Computed values

Crystal & Symmetry & Theory & Remark & Result \\
\hline
NaCuMnCl6 & P312 & r2SCAN+U & - & magnetic moment 0.3 μB per atom \\
Y$_{2}$AsS & R-3m & r2SCAN meta-GGA & metallic, and in good metals electrons carry most of the heat & electronic thermal conductivity by Wiedemann Franz at 300 K 42 W/(m K); bulk over shear modulus 1.50; longitudinal sound speed 5.68 km/s; transverse sound speed 3.37 km/s; mean sound speed 3.74 km/s; Debye temperature 391 K; minimum lattice thermal conductivity 0.86 W/(m K) \\
MgZr$_{2}$As$_{2}$ & P4/mbm & r2SCAN meta-GGA & - & reflectance (450 nm) 48 %; reflectance (550 nm) 44 %; reflectance (633 nm) 47 %; reflectance (650 nm) 48 % \\
CsBaVS$_{4}$ & Pnma & r2SCAN+rVV10 & - & electron mass (along b) 2.1 m_e; electron mass (along a) 5.7 m_e; electron mass (along c) 6.0 m_e \\